Calculated properties

## WSO6 [Cmmm]
PBEsol results
remark: doubtful
hole effective mass (harmonic mean over directions): 2.497 mₑ

## HfZrSn2As2 [Pmma, orthorhombic]
PBEsol results
average volume per atom: 21.0 A^3/atom

## BaPbTe2 [P4/mmm]
r2SCAN results
remark: doubtful
hole effective mass (harmonic mean over directions): 0.496 mₑ

## Li4Hf2Se5S [Pm, monoclinic]
PET-OMat-S (machine-learned potential) results
formation energy from the elements: -1.35 eV/atom